Simulation summary

| crystal | symmetry | system | theory | result |
|---|---|---|---|---|
| SnGe3TeSe2S | Pm | 1 + 1 superlattice | rev-vdW-DF2 | mean distance from S to its 3 nearest neighbours 2.606 Å; mean distance from Te to its 3 nearest neighbours 2.769 Å |
| monoclinic SnGe3Se2S2 | Pm | - | rev-vdW-DF2 | mean distance from S to its 3 nearest neighbours 2.536 Å |
| monoclinic Sr2SeSO6 | Pm | 1/1 superlattice | PBEsol | mean distance from S to its 3 nearest neighbours 1.544 Å; mean distance from Se to its 3 nearest neighbours 1.712 Å |
| monoclinic Sn2Ge2TeSSe2 | Pm | 3/3 superlattice | rev-vdW-DF2 | mean distance from S to its 3 nearest neighbours 2.625 Å; mean distance from Te to its 3 nearest neighbours 2.843 Å |
| monoclinic NbMoSe2S2 | Cm | 1/1 superlattice | r²SCAN+D3(BJ) | mean distance from S to its 3 nearest neighbours 2.429 Å; mean distance from Se to its 3 nearest neighbours 2.563 Å |
| monoclinic SnGeSSe | Pm | - | rev-vdW-DF2 | mean distance from S to its 3 nearest neighbours 2.579 Å |